ωB97X-D3(BJ) predicts that gaseous Hf(OMe)4(PMe3) (name: tetramethoxo(trimethylphosphine)hafnium) has a shortest Hf–O bond length (central atom to ligand) of 1.955 Å, a longest center-to-ligand Hf–O distance of 1.988 Å, an internuclear separation R(Hf–P) of 2.776 Å, a minimum O-Hf-O angle of 99 degrees, a max. bond angle O-Hf-O of 117 degrees and a smallest O–Hf–P valence angle of 77 degrees.